B1 KBr, pressurized to 6 GPa by HSE06@PBE → calculated band gap E_g 6.31 eV [experiment: KBr (rock salt, Fm-3m) at ambient pressure: band gap = 7.4 eV (mostly low-temperature values)]
rhombohedral NaN3 (R-3m) by HSE06@PBE → calculated band gap E_g 5.29 eV
tetragonal Al5WTaTi (P4/mmm) by LDA → calculated band gap E_g 0.00 eV
trigonal ZrLi2N2 (P-3m1) by GW (G0W0@PBEsol) → calculated band gap E_g 2.64 eV
antifluorite K2Te by GW (G0W0@PBE) → calculated band gap E_g 3.62 eV
hexagonal InN, under biaxial strain of +3% in the (0001) plane, other dimensions fixed by PBE+D4 → calculated band gap E_g 0.00 eV [experiment: unstrained InN (wurtzite, P63mc): band gap = 0.7 eV (298 K, approximate)]
cubic ordered Na0.25Li0.75Br (Pm-3m) by r2SCANh → calculated band gap E_g 6.27 eV
hexagonal InAgO2 (P63/mmc), with the lattice vectors of AgGaO2 by PBEsol → calculated band gap E_g 0.54 eV [experiment: unstrained InAgO2 (α, delafossite, R-3m): band gap = 1.92 eV]
tetragonal ordered AlAs0.5Sb0.5 (P-4m2) by HSE06 → calculated band gap E_g 1.32 eV
c-BN, under biaxial strain of +3% in the (110) plane, other dimensions fixed by HSE06@PBE → calculated band gap E_g 5.62 eV [experiment: unstrained BN (cubic, F-43m): band gap = 6.4 eV]
fluorite CdF2 (Fm-3m) by HSE06@PBE → calculated band gap E_g 5.09 eV [experiment: band gap = 8.0 eV (approximate value)]
rorisite (CaFCl) (P4/nmm) by PBE → calculated band gap E_g 5.63 eV